compound	case	theory	remark	result
bare (100)-oriented silicon surface with asymmetric dimers in a primitive (2×2) pattern	Cl atom (in Cl3W; bonded to W, and to Si of the surface; one of 2 alike) of reacted WCl5 (split into Cl3W (on Si) and 2 × Cl (on Si)), coverage 0.85 per nm²	r2SCAN ΔSCF on r2SCAN+rVV10 geometries	its lab check passed, but had no case like this; other products may be lower	binding energy E$_{b}$ of the chlorine 2p3/2 level with respect to the vacuum level of the surface without adsorbates (calibrated to one measured line) 204.85 eV
bare cubic TaN(100), distorted	Cl atom (bonded to Si, and to Ta of the surface; Cl-Si 2.28 Å, Cl-surface Ta 2.62 Å; one of 2 alike) of intact adsorbed Si2Cl6, coverage 0.65 per nm²	PBEsol ΔSCF on r2SCAN+rVV10 geometries	its lab check passed, but had no case like this; the thin slab distorts; the surface is metastable, as it has a lower form; partly dissociated, with a bond stretched by over 18%; the slab is probably too thin, so it may be 0.4 eV off	BE(Cl 2p3/2) relative to the Fermi edge with single-line experimental calibration 199.85 eV
Ru(0001), with a quarter layer of O in hcp hollows (2×2)	Cl atom (in CH3ClSi; bonded to Si, and to Ru of the surface) of reacted SiMeCl3 (split into CH3ClSi (on O and Ru) and 2 × Cl (on Ru)), coverage 0.99 per nm²	RPBE ΔSCF on r2SCAN+rVV10 geometries	its lab check passed, but had no case like this; other products may be lower	BE(Cl 2p3/2) relative to the Fermi edge with single-line experimental calibration 198.79 eV
hydroxylated m-HfO$_{2}$($\bar{1}$11) surface with terminal OH, bridging OH and H$_{2}$O coverages of 2.3, 2.3 and 2.3 nm⁻²	Cl atom (in Cl3Si; bonded to Si, and to Hf of the surface; one of 2 alike) of reacted SiCl4 (split into Cl3Si (on Hf and O) and Cl (with no bond to the surface)), coverage 0.76 per nm²	r2SCAN ΔSCF on r2SCAN+rVV10 geometries	its lab check passed, but had no case like this; other products may be lower	binding energy E$_{b}$ of the chlorine 2p3/2 level with respect to the vacuum level of the surface without adsorbates (calibrated to one measured line) 204.11 eV
bare (100)-oriented germanium surface with asymmetric dimers in a primitive (2×2) pattern	Cl atom (bonded to Ta; Cl-Ta 2.33 Å; one of 3 alike) of intact adsorbed TaCl5, coverage 0.78 per nm²	PBEsol ΔSCF on r2SCAN+rVV10 geometries	its lab check passed, but had no case like this; less sure, as electrons probably drifted into a level that the hole pulls down	binding energy E$_{b}$ of the chlorine 2p3/2 level with respect to the vacuum level of the surface without adsorbates (calibrated to one measured line) 203.75 eV
hydroxyl-covered hexagonal La$_{2}$O$_{3}$(0001) bearing 10.0 OH groups per square nanometer	Cl atom (bonded to Hf; accepting an H bond from O) of intact adsorbed HfCl4, coverage 0.83 per nm²	HSE06 ΔSCF on r2SCAN+rVV10 geometries	its lab check passed, but had no case like this; one of several forms of this termination; the surface is metastable, as it has a lower form; a bond of the surface opens; a little less sure, as it converged slowly	binding energy E$_{b}$ of the chlorine 2p3/2 level with respect to the vacuum level of the surface without adsorbates (calibrated to one measured line) 202.33 eV
clean β-Si$_{3}$N$_{4}$(10$\bar{1}$0) surface	Cl atom (in Cl2Si; bonded to Si; one of 2 alike) of reacted SiCl4 (split into Cl2Si (on N) and 2 × Cl (on Si)), coverage 0.76 per nm²	HSE06 ΔSCF on r2SCAN+rVV10 geometries	its lab check passed, but had no case like this; other products may be lower	binding energy E$_{b}$ of the chlorine 2p3/2 level with respect to the vacuum level of the surface without adsorbates (calibrated to one measured line) 205.71 eV
clean (0001)-oriented α-Al$_{2}$O$_{3}$ surface	Cl atom (bonded to Ga, and to Al of the surface; one of 3 alike) of intact adsorbed GaCl3, coverage 0.73 per nm²	HSE06 ΔSCF on r2SCAN+rVV10 geometries	its lab check passed, but had no case like this	binding energy E$_{b}$ of the chlorine 2p3/2 level with respect to the vacuum level of the surface without adsorbates (calibrated to one measured line) 205.01 eV
ZrO$_{2}$($\bar{1}$11) (monoclinic, hydroxylated, bridging OH at 4.5 nm⁻²)	Cl atom (bonded to Hf, and to Zr of the surface; accepting an H bond from O; one of 2 alike) of intact adsorbed HfCp2Cl2, coverage 0.75 per nm²	PBEsol ΔSCF on r2SCAN+rVV10 geometries	its lab check passed, but had no case like this; partly dissociated, with a bond stretched by over 18%; at best metastable, as a reacted form is lower; a bond of the surface opens	binding energy E$_{b}$ of the chlorine 2p3/2 level with respect to the vacuum level of the surface without adsorbates (calibrated to one measured line) 203.49 eV